Computed values

crystal	space group	system	method	remark	result	measured
orthorhombic VO2	#61	-	r²SCAN+U	-	site magnetic moment (max.) 0.81 Bohr magnetons; μ_0M 0.38 T; energy of the lowest non-ferromagnetic order relative to the ferromagnetic state 16 meV per magnetic atom	-
KTlBiF6	P21/c	start: HSE06	derived from G0W0@HSE06	-	G0W0 correction to the HSE06 band gap 2.38 eV	-
tetragonal Cu5Mn2Ba2Ge2As2	#139	-	r²SCAN	-	volume 20.7 Å³ per atom	-
cubic PdMn3 (100)	#223	-	r²SCAN	-	surface formation energy 1.63 J/m2	-
tetragonal CaLi4F6	#123	-	r²SCAN	-	calculated density 2.82 g/cm3; energy above the convex hull of competing phases 76 meV atom⁻¹; energy of cohesion 4.63 eV/atom	-
tetragonal Fe3MnV4 (104)	#123	-	r²SCAN	-	surface formation energy 2.61 J/m2	-
triclinic TiHfLa3LiO9	#2	-	HSE	-	computed band gap 5.24 eV	-
tetragonal Mn2MgCa2P2O2	#139	-	r²SCAN	-	magnetic moment 1.00 μ_B/atom	-
Be3P2	Ia-3	-	r²SCANh	-	computed band gap 1.64 eV	-
tetragonal CuFeMn2N (100)	#123	-	r²SCAN	-	surface formation energy 1.48 J/m2	-
orthorhombic SiCl4	#60	-	r²SCAN	-	calculated density 1.82 g/cm3; energy above the convex hull of competing phases -355 meV atom⁻¹; energy of cohesion 3.41 eV/atom	SiCl4 (phase not stated): density = 1.9 g/cm³ (176 K)
MgBe10C4N2	R-3m	-	diffusion Monte Carlo on cohesion (with LDA's fixed nodes)	-	cohesive energy E_coh from diffusion quantum Monte Carlo 4.98 eV/atom	-
Nb4Mn6ZnGa	P-3m1	-	r²SCAN	-	compression modulus 114 GPa	-
FeSc2Te4	C2/m	-	r²SCAN+rVV10	-	magnetic moment 0.00 μ_B/atom	-
TbVO3	Pnma	-	HSE	4f levels left out	computed band gap 2.34 eV	-
monoclinic Fe2NiSiO6	#14	-	r²SCAN+U	-	site magnetic moment (max.) 3.91 Bohr magnetons; μ_0M 0.22 T; energy of the lowest non-ferromagnetic order relative to the ferromagnetic state -151 meV per magnetic atom	-
HoNiPb5	C2/m	-	r²SCAN	-	volume 26.8 Å³ per atom	-
monoclinic HfSiF8	#4	-	r²SCAN+rVV10	-	magnetic moment 0.00 μ_B/atom	-
rhombohedral Rh2Co3Fe3	#166	-	r²SCAN	-	compression modulus 203 GPa	-
trigonal Mn2GeSe5	#156	-	r²SCAN+rVV10	-	computed band gap 0.00 eV	-
rhombohedral Mo5VFe4Na9O28	#160	-	r²SCAN+U	-	compression modulus 72 GPa	-
tetragonal CuCr2As2	#129	-	r²SCAN+rVV10	-	volume 15.5 Å³ per atom	-
hexagonal Mo2O3	#182	-	r²SCAN+U	-	formation enthalpy -1.82 eV/atom	-
triclinic RuGa2O5	#2	-	r²SCAN	-	computed band gap 0.59 eV	-
orthorhombic CoSi2P3	#44	-	GGA-PBEsol	-	calculated density 3.43 g/cm3; energy above the convex hull of competing phases 214 meV atom⁻¹; DOS(E_F) 0.46 per eV per atom	-
orthorhombic NiTh2C	#63	-	r²SCAN	-	formation enthalpy -0.43 eV/atom	-
cubic AuIrTa6 (221)	#200	-	r²SCAN	-	surface formation energy 2.88 J/m2	-
trigonal PtY2Se5	#147	-	r²SCAN+rVV10	-	calculated density 6.06 g/cm3; energy above the convex hull of competing phases 79 meV atom⁻¹; energy of cohesion 5.00 eV/atom	-
rhombohedral AlNa2IO6	#146	-	r²SCAN+rVV10	-	magnetic moment 0.00 μ_B/atom	-
MgMn2F6	P42/mnm	-	r²SCAN+U	-	compression modulus 98 GPa	-
YAuGe	P63mc	-	r²SCAN	-	negative of the reaction energy for N2 uptake 2.60 eV per molecule; first-step gravimetric N2 capacity 2.0 %	-
trigonal Ca3Sb	#164	-	r²SCAN	-	calculated density 2.71 g/cm3; energy above the convex hull of competing phases 183 meV atom⁻¹; energy of cohesion 2.81 eV/atom; DOS(E_F) 0.48 per eV per atom	-